{"formula": "DyTaN2 (112)", "sg": "Pnma, no. 62", "xc": "r2SCAN", "work function [eV]": 3.6}
{"formula": "hexagonal NbSi2 (10-10)", "xc": "LDA", "work function [eV]": 4.2, "lab value": "NbSi2 (P6222): work function = 4.34 eV"}
{"formula": "Ti3Mn2Rh (102)", "sg": "P4/mmm, no. 123", "xc": "r2SCAN", "work function [eV]": 4.0}
{"formula": "gamma''-NbNi3 (112)", "case": "no spin", "xc": "r2SCAN", "work function [eV]": 4.8}
{"formula": "Zr3P", "sg": "P42/n", "case": "(101) surface", "xc": "PBEsol", "work function [eV]": 3.6}
{"formula": "GdAl4 (121)", "sg": "Imma, no. 74", "xc": "r2SCAN", "work function [eV]": 4.0}
{"formula": "BaNi2Ge (001)", "sg": "Pmmn, no. 59", "case": "no spin", "xc": "r2SCAN", "work function [eV]": 1.6}
{"formula": "RuCuBe2 (110)", "sg": "P4/mmm, no. 123", "xc": "r2SCAN", "work function [eV]": 4.8}
{"formula": "UV2O6", "sg": "P-31m", "case": "(10-11) surface", "xc": "r2SCAN", "work function [eV]": 4.4}
{"formula": "MgZrBi (111)", "sg": "P4/nmm, no. 129", "xc": "r2SCAN", "work function [eV]": 3.8}
{"formula": "Ti2HgN (10-10)", "sg": "P63/mmc, no. 194", "xc": "r2SCAN", "work function [eV]": 4.0}
{"formula": "Ta3WRu (151)", "sg": "Cmcm, no. 63", "xc": "r2SCAN", "work function [eV]": 4.7}